Simulation summary

Formula & Symmetry & Case & Method & Remark & Result \\
\hline
Y4Bi3Sb & Pm-3m & neutral Sb-on-Bi antisite, 32-atom cell, from the pure elements & LAK & doubtful: it includes the strain energy of another functional's geometry & formation energy -0.7 eV \\
MoS2Se2W & No. 156 & point defect V_{W}[0], 24-atom supercell & LDA & - & total magnetization of the cell 0.007 Bohr magnetons; maximum local spin moment 0.001 Bohr magnetons \\
Ta2W2Mo intermetallic & No. 42 & - & r2SCAN & - & D(E) averaged from about 0.2 eV below to about 0.2 eV above E_F 0.543 states/eV per atom \\
strontium aluminum tantalum oxide Sr2AlTaO6 & No. 124 & - & SevenNet-l3i5 (machine-learned potential) & - & isotropic shear modulus μ (Hill approximation) 94.28 GPa; E_VRH 237.9 GPa; stiffness matrix element C11 290.4 GPa; stiffness matrix element C12 73.80 GPa; stiffness matrix element C13 114.4 GPa; stiffness matrix element C33 320.1 GPa \\
B2Sc6SnTl & No. 225 & - & r2SCAN & doubtful: differences from other cells or methods may come from unequal k-meshes, smearings or other settings & highest Γ-point phonon frequency of the simulation cell 552.8 cm^-1 \\
Hf5N5O2 & C2/m & Ti substituting for Hf (next to 4 N and 2 O), 1 in 15 & r2SCAN & doubtful: it includes the strain energy of another functional's geometry & substitution energy 0.4 eV \\
niobium molybdenum arsenide NbMoAs2 & No. 164 & point defect Sn_{As} (site 2 of 2), 1/16 substitution & LAK & - & D(E) averaged from about 0.4 eV below to about 0.4 eV above E_F 0.455 states/eV per atom \\
ScTaO4 & I-4m2 & (100) surface, 3.9 Å film & LAK & - & electron affinity 2.8 eV \\
Ti2ZnSn intermetallic & No. 47 & (1 1 0) face, 7.1 Å thin film & PET-OMAD-S (machine-learned potential) & - & surface energy per unit area 1.3 J/m^2 \\
AlB2-type CaGa2 & P6/mmm & (11-20) surface, 8.6 Å film & PET-OMAD-S (machine-learned potential) & - & surface energy per unit area 1.0 J/m^2 \\
Hf3ZrSe6Te2 & Pm & neutral Se vacancy (site 5 of 6), 24-atom cell & r2SCAN & doubtful: the moment doesn't fit the electron count, so bands are partly filled on this k-mesh & total magnetization of the cell 1.129 Bohr magnetons; maximum local spin moment 0.181 Bohr magnetons \\
Mg2OS & No. 123 & - & PBE+D3(BJ) & - & mixing enthalpy with respect to Fm-3m MgO and Fm-3m MgS 370.8 meV atom⁻¹ \\
C4Si3Ta (11-20) surface & No. 156 & 7.9 Å thin film & PBEsol & - & surface energy per unit area 2.3 J/m^2 \\
BiSbSTe2 & Cm & - & HSE06+D3(BJ) & - & calculated minimum direct energy gap 0.535 eV \\
TiCu & Pnma & (100) surface, 5.2 Å film & PBE & - & E_vac − E_F 3.5 eV \\
indium gallium aluminum oxide InGa2AlO6 & No. 146 & point defect Pb_{In}, 1/4 substitution & r2SCAN & - & total magnetization of the cell 1 Bohr magnetons; maximum local spin moment 0.252 Bohr magnetons \\